At the rev-vdW-DF2 level, Hg3Ti5Br10 (space group Cm) shows an E_f of -0.94 eV per atom.